[HSE06] tetragonal SrRuGe3 (space group I4mm), (100) slab, 13.3 Å thick (remark: doubtful: it includes the strain energy of another functional's geometry): surface energy = 0.92 J/m²
[LDA] orthorhombic TiGe2O6 (space group C222): highest zone-centre vibration of the computed cell = 1019 cm⁻¹
[HISS] monoclinic Mo3S5Te (space group Cm): mean electron effective mass = 0.58 electron masses
[HISS] Ti3Co2Al3 (space group P-62m), neutral Ti-on-Al antisite, 24-atom cell: density of states within about 0.4 eV of the Fermi level = 0.371 states/eV per atom
[r2SCAN+rVV10] trigonal PdNi5 (space group P-3m1), (10-10) slab, 6.6 Å thick: calculated band gap = 0.00 eV
[r2SCAN+rVV10] trigonal Mo2STe3 (space group P3m1): lattice constant a = 3.445 Å, lattice constant c = 27.42 Å
[r²SCAN] La8P4Se2S (space group C2/m): volume = 29.3 Å³ per atom
[r2SCAN+rVV10] monoclinic KFeTi2O6 (space group C2/c), point defect F(O) (site 3 of 3), on 1 of 24 sublattice sites (remark: not the ground state; doubtful: it includes the strain energy of another functional's geometry): substitution energy = -0.54 eV
[WC] triclinic W4Ni3 (space group P1), point defect Mo(W) (site 2 of 4), on 1 of 16 sublattice sites: density of states within about 0.4 eV of the Fermi level = 0.907 states/eV per atom
[HSE06] Sc4TeSe (space group Cmcm): formation energy = -0.91 eV per atom
[AM05] zincblende barium sulphide: shear modulus (Hill average) = 4.25 GPa, Young's modulus (Hill average) = 12.19 GPa, elastic constant C11 = 32.71 GPa, elastic constant C12 = 29.17 GPa, elastic constant C44 = 7.54 GPa, Poisson's ratio (Hill average) = 0.433
[AM05] tetragonal Zr5S4 (space group I4/m): density of states within about 0.4 eV of the Fermi level = 0.662 states/eV per atom